Computed values

Within DFT-r2SCAN, Hf4FeSi (P4/mcc) is found to have a ρ of 11.97 g/cm³, an energy above the lowest-energy combination of other phases of 84 meV/atom, an energy of cohesion of 6.17 eV per atom and a D(EF) of 0.56 per eV per atom.